First-principles data

formula & space group & system & method & result \\
\hline
trigonal AlBN2 & P3m1, trigonal & - & r²SCAN & directionally averaged hole effective mass (harmonic mean) 0.783 m_e \\
Cs2SeS2 & Cmc21 & - & M06-2X & calculated smallest direct gap 4.441 eV \\
triclinic C9H11ClN2O & P-1, triclinic & at a pressure of 1.5 GPa & HISS & calculated band-gap energy 3.85 eV \\
rhombohedral GeCl3 & R-3, rhombohedral & at a pressure of 4 GPa & evGW0@r²SCAN & calculated smallest direct gap 6.883 eV; median of the optical transition energies 12.20 eV \\
monoclinic Fe5Ni6Ge & C2/m, monoclinic & - & HSE & net magnetic moment μ 1.66 μB/atom \\
tetragonal La3Ni2 & I4/mmm, tetragonal & - & LDA & D(E) averaged from about 0.2 eV below to about 0.2 eV above EF 1.241 states/eV per atom \\
tetragonal Co2PdGeSi2 & P4/mmm, tetragonal & - & r²SCAN & reflectance at 589 nm 53.09 %; refractive index at 589 nm 2.527; absorption index k at 589 nm 3.018; refractive index at 193 nm 2.400; absorption index k at 193 nm 2.814 \\
rhombohedral CuPtAl12 & R-3, rhombohedral & - & MACE-MPA-0 (machine-learned potential) & second-order elastic constant C44 26.31 GPa; Voigt-Reuss-Hill Poisson ratio ν_VRH 0.401; speed of sound (longitudinal, polycrystalline) 5.266 km/s; polycrystalline transverse sound velocity 2.143 km/s; Debye temperature from elastic wave velocities 288.1 K \\
tetragonal La2CrRu3P4 & P-4m2, tetragonal & - & r²SCAN & cell volume per atom 17.1 Å3/atom \\
monoclinic MoSn3S6Se2 & C2/m, monoclinic & at a pressure of 3 GPa & r²SCAN & cell volume per atom 22.5 Å3/atom \\
monoclinic ScVTa2O8 & P2, monoclinic & under biaxial strain of +3% in the (001) plane & GGA-PBEsol & cell volume per atom 11.5 Å3/atom \\
Rb3NbO8 & I-42m & on the lattice of K3NbO8 & GW (G0W0 from PBEsol) & calculated band-gap energy 5.66 eV \\
tetragonal TiRh4Zn2Ge & I4mm, tetragonal & - & GGA-PBEsol & cell volume per atom 13.5 Å3/atom \\
cubic LaAg7O12 & Im-3, cubic & - & MACE-MPA-0 (machine-learned potential) & speed of sound (longitudinal, polycrystalline) 4.916 km/s; polycrystalline transverse sound velocity 2.186 km/s; Debye temperature from elastic wave velocities 315.1 K \\
monoclinic Zn2HgS2Te & Cm, monoclinic & - & GGA-PBEsol & ⟨d⟩ from the Zn site to its 4 NNs 2.441 Å \\
orthorhombic Fe4Co4PtNi & Amm2, orthorhombic & at a pressure of 15 GPa & PBEsol+SOC & D(E) averaged from about 0.2 eV below to about 0.2 eV above EF 1.282 states/eV per atom; largest atomic spin magnetic moment 2.427 Bohr magnetons; max. abs. orbital moment on a single atom 0.070 Bohr magnetons \\